Computed values

Calculations on an O atom (bonded to 3 Ga; 2.85 Å from the defect) at an O vacancy (charge 0; the missing O was bonded to 2 Ga and 1 Zn; nearest metals Ga at 1.4 Å, Ga at 1.7 Å, Zn at 2.3 Å, Ga at 3.1 Å and Ga at 3.1 Å) in amorphous Ga-Zn-O with Ga:Zn = 2:1 with DFT-r2SCAN (remark: not checked against measurements; a learned potential made the glass; with the core hole its sign may differ) yield an O 1s binding energy shift in the initial-state approximation, relative to the O mean in the pristine film of 0.45 eV and an initial-state O 1s core-level shift (CLS) from the same atom's binding energy in the pristine structure of -0.03 eV.
With DFT-r2SCAN, we obtain for an O atom (bonded to 2 In and 2 Zn; 3.28 Å from the defect) at an O vacancy holding one H (charge +1; as H on metal; the missing O was bonded to 4 In; nearest metals In at 1.9 Å, In at 2.4 Å, In at 2.4 Å, In at 2.8 Å and Zn at 3.5 Å) in amorphous In-Zn-O with In:Zn = 2:1 (remark: not checked against measurements; a learned potential made the glass; without the cell's charged background, about 0.2 eV higher per unit of positive charge; with the core hole its sign may differ) an O 1s binding energy shift in the initial-state approximation, relative to the O mean in the pristine film of 0.10 eV and an initial-state O 1s core-level shift (CLS) from the same atom's binding energy in the pristine structure of -0.05 eV.
With DFT-r2SCAN, we obtain for an O atom (neighbours Zn at 1.90 Å (which has 4 O), Zn at 1.98 Å (4 O), Zn at 2.04 Å (4 O), Zn at 2.05 Å (5 O)) in amorphous In-Zn oxide (In:Zn = 1:3) (defect-free, quenched sample 5) (remark: not checked against measurements; a learned potential made the glass) an O 1s binding energy shift in the initial-state approximation, relative to the O mean in the pristine film of -0.28 eV.
With DFT-r2SCAN, we obtain for an O atom (bonded to 3 In and 1 Zn; 2.80 Å from the defect) at interstitial H (charge -1; as a hydroxyl; nearest metals Zn at 2.4 Å, In at 2.5 Å, Zn at 2.7 Å, In at 2.8 Å and In at 3.0 Å) in amorphous 4:1:1 indium-gallium-zinc oxide (remark: not checked against measurements; a learned potential made the glass; it may ionize in a larger cell; metals trap two of the electrons, and in HSE06 such forms are almost never as stable as charge +1; without the cell's charged background, about 0.2 eV higher per unit of positive charge; with the core hole its sign may differ) an O 1s binding energy shift in the initial-state approximation, relative to the O mean in the pristine film of 0.02 eV and an initial-state O 1s core-level shift (CLS) from the same atom's binding energy in the pristine structure of -0.40 eV.
Calculations on an O atom (bonded to 2 In and 1 Ga; 2.78 Å from the defect) at an O vacancy holding one H (charge +1; as H on metal; the missing O was bonded to 1 In and 2 Ga; nearest metals Ga at 1.9 Å, Ga at 2.1 Å, In at 2.2 Å, Ga at 3.6 Å and Ga at 3.6 Å) in amorphous In-Ga-O with In:Ga = 1:5 with DFT-r2SCAN (remark: not checked against measurements; a learned potential made the glass; without the cell's charged background, about 0.2 eV higher per unit of positive charge; with the core hole its sign may differ) yield an O 1s binding energy shift in the initial-state approximation, relative to the O mean in the pristine film of -0.51 eV and an initial-state O 1s core-level shift (CLS) from the same atom's binding energy in the pristine structure of 0.39 eV.
With DFT-r2SCAN, we obtain for an O atom (bonded to 3 In and 1 Zn; 3.78 Å from the defect) at interstitial H (charge +1; as a hydroxyl; nearest metals Zn at 2.3 Å, Zn at 2.4 Å, In at 2.5 Å, In at 2.7 Å and Zn at 2.9 Å) in amorphous In-Zn oxide (In:Zn = 1:5) (remark: not checked against measurements; a learned potential made the glass; without the cell's charged background, about 0.2 eV higher per unit of positive charge; with the core hole its sign may differ) an O 1s binding energy shift in the initial-state approximation, relative to the O mean in the pristine film of 0.35 eV and an initial-state O 1s core-level shift (CLS) from the same atom's binding energy in the pristine structure of 0.03 eV.
With DFT-r2SCAN, we obtain for an O atom (bonded to 1 In and 2 Ga; 3.86 Å from the defect) at interstitial H (charge +1; as a hydroxyl; nearest metals Zn at 2.3 Å, Ga at 2.4 Å, Zn at 2.5 Å, Ga at 2.6 Å and Zn at 3.1 Å) in amorphous 1:1:4 indium-gallium-zinc oxide (remark: not checked against measurements; a learned potential made the glass; includes a lasting rearrangement of the glass; without the cell's charged background, about 0.2 eV higher per unit of positive charge; with the core hole its sign may differ) an O 1s binding energy shift in the initial-state approximation, relative to the O mean in the pristine film of -0.09 eV and an initial-state O 1s core-level shift (CLS) from the same atom's binding energy in the pristine structure of -0.08 eV.
With DFT-r2SCAN, we obtain for an O atom (bonded to 1 In, 1 Ga and 1 Zn; 3.08 Å from the defect) at an O vacancy with one H 4.2 Å away (charge -1; as H on metal; the missing O was bonded to 2 In, 1 Ga and 1 Zn; the metals nearest to the vacant site are In at 1.6 Å, In at 2.0 Å, Zn at 2.2 Å, Ga at 3.3 Å and Ga at 3.4 Å) in amorphous InGaZnO4 (remark: not checked against measurements; a learned potential made the glass; metals trap two of the electrons, and in HSE06 such forms are almost never as stable as charge +1; without the cell's charged background, about 0.2 eV higher per unit of positive charge; with the core hole its sign may differ) an O 1s binding energy shift in the initial-state approximation, relative to the O mean in the pristine film of -0.62 eV and an initial-state O 1s core-level shift (CLS) from the same atom's binding energy in the pristine structure of -0.13 eV.
Calculations on an O atom (bonded to 3 In and 1 Ga; 3.79 Å from the defect) at interstitial H (charge +1; as a hydroxyl; nearest metals In at 2.5 Å, In at 2.5 Å, Ga at 2.5 Å, Ga at 2.5 Å and In at 2.9 Å) in amorphous 2:1:1 indium-gallium-zinc oxide with DFT-r2SCAN (remark: not checked against measurements; a learned potential made the glass; without the cell's charged background, about 0.2 eV higher per unit of positive charge; with the core hole its sign may differ) yield an O 1s binding energy shift in the initial-state approximation, relative to the O mean in the pristine film of 0.16 eV and an initial-state O 1s core-level shift (CLS) from the same atom's binding energy in the pristine structure of 0.09 eV.
With DFT-r2SCAN, we obtain for an O atom (bonded to 2 Ga and 1 Zn; 2.81 Å from the defect) at interstitial H (charge +1; as a hydroxyl; nearest metals Ga at 2.3 Å, Ga at 2.4 Å, Zn at 2.5 Å, Zn at 2.9 Å and Ga at 3.1 Å) in amorphous 1:3:2 indium-gallium-zinc oxide (remark: not checked against measurements; a learned potential made the glass; includes a lasting rearrangement of the glass; without the cell's charged background, about 0.2 eV higher per unit of positive charge; with the core hole its sign may differ) an O 1s binding energy shift in the initial-state approximation, relative to the O mean in the pristine film of 0.03 eV and an initial-state O 1s core-level shift (CLS) from the same atom's binding energy in the pristine structure of 0.13 eV.
Calculations on an O atom (bonded to 2 Ga and 1 Zn; 3.91 Å from the defect) at interstitial H (charge +1; as a hydroxyl; nearest metals Zn at 2.5 Å, Ga at 2.6 Å, In at 2.6 Å, In at 2.7 Å and In at 2.7 Å) in amorphous In-Ga-Zn oxide (In:Ga:Zn = 2:3:1) with DFT-r2SCAN (remark: not checked against measurements; a learned potential made the glass; without the cell's charged background, about 0.2 eV higher per unit of positive charge; with the core hole its sign may differ) yield an O 1s binding energy shift in the initial-state approximation, relative to the O mean in the pristine film of -0.14 eV and an initial-state O 1s core-level shift (CLS) from the same atom's binding energy in the pristine structure of 0.15 eV.
With DFT-r2SCAN, we obtain for an O atom (bonded to 2 Ga and 1 Zn; 2.65 Å from the defect) at an O vacancy holding one H (charge -1; as H on metal; the missing O was bonded to 1 In, 2 Ga and 1 Zn; nearest metals Ga at 1.7 Å, Zn at 2.1 Å, In at 2.3 Å, Ga at 2.6 Å and Ga at 3.4 Å) in amorphous 1:4:1 indium-gallium-zinc oxide (remark: not checked against measurements; a learned potential made the glass; metals trap two of the electrons, and in HSE06 such forms are almost never as stable as charge +1; includes a lasting rearrangement of the glass; without the cell's charged background, about 0.2 eV higher per unit of positive charge; with the core hole its sign may differ) an O 1s binding energy shift in the initial-state approximation, relative to the O mean in the pristine film of -0.39 eV and an initial-state O 1s core-level shift (CLS) from the same atom's binding energy in the pristine structure of 0.00 eV.